crystal, space group, system, functional, remark, result
Y2RhAl4Ge2(101), I4/mmm, 8.1 Å film, DFT (LDA), -, work function φ 4.13 eV
MgSnCoF6(11-20), P312, 8.0 Å film, DFT (r2SCAN), -, ionisation energy 5.66 eV
LiMoOsAl(110), F-43m, 6.4 Å film, HSEsol, -, work function φ 4.13 eV
Sc5CoAg4(110), P4/mmm, 9.2 Å film, hybrid DFT (HSE06), doubtful: it includes the strain energy of another functional's geometry, surface energy 1.30 J/m^2